Computed values

According to PBEsol, Sr2Ca3Ir2 [#12] has a formation energy of -0.2 eV per atom.
At the r²SCAN level, Ga2Al4Sb3As3 [#8] shows a formation energy of -0.4 eV per atom.
At the LAK level, YTiZrIr2 [I-4m2] (remark: doubtful: it includes the strain energy of another functional's geometry) shows a formation energy of -0.9 eV per atom.
According to MACE-MPA-0 (machine-learned potential), In5BP3Sb3 [#156] has a formation energy of 0.1 eV per atom.
At the HSE06 level, Zr2VCo2Cu [#1] (remark: doubtful: it includes the strain energy of another functional's geometry) shows a formation energy of 0.1 eV per atom.
At the optPBE-vdW level, MgTaRu2 [#123] shows a formation energy of -0.4 eV per atom.
At the PBEsol level, TaTiW2Mo2 [I4/mmm] shows a formation energy of -0.1 eV per atom.
According to OFR2, PdAu2CuIn2 [#156] (remark: doubtful: it includes the strain energy of another functional's geometry) has a formation energy of -0.2 eV per atom.
According to WC, CaTcF6 [#149] has a formation energy of -2.9 eV per atom.
At the MS-PBEl level, BaCuTeO6 [P-31c] (remark: doubtful: it includes the strain energy of another functional's geometry) shows a formation energy of -1.2 eV per atom.
At the LDA level, Lu3In5 [#65] (remark: doubtful: it includes the strain energy of another functional's geometry) shows a formation energy of -0.4 eV per atom.
At the HSE06 level, ScHfPb [P4/nmm] (remark: doubtful: it includes the strain energy of another functional's geometry) shows a formation energy of -0.4 eV per atom.
At the AM05 level, FePdNi [#107] (remark: doubtful: it includes the strain energy of another functional's geometry) shows a formation energy of 0.0 eV per atom.
At the r2SCAN-L level, Pd2Pb [#194] shows a formation energy of -0.2 eV per atom.
At the PET-OMat-S (machine-learned potential) level, Lu4ScCd5 [#123] shows a formation energy of -0.3 eV per atom.
According to PBEsol, NiAuAgIn2 [#156] has a formation energy of -0.1 eV per atom.